DFT results

We ran DFT-PBE on LiCuCl₂ [P3m1] and found that its elastic stiffness coefficient c33 is 52.55 GPa and its elastic stiffness coefficient c44 is 7.93 GPa.
When ScInAl₂O₆ [R3] is calculated with DFT-PBEsol, the elastic stiffness coefficient c33 is 330.0 GPa, the elastic stiffness coefficient c44 is 94.15 GPa, the largest normal-mode wavenumber at the simulation cell's Brillouin-zone center is 683.6 cm⁻¹, the Poisson's ratio (Hill) is 0.295, the longitudinal sound velocity vl (polycrystalline) is 8.169 km s⁻¹ and the vt (polycrystal) is 4.407 km s⁻¹.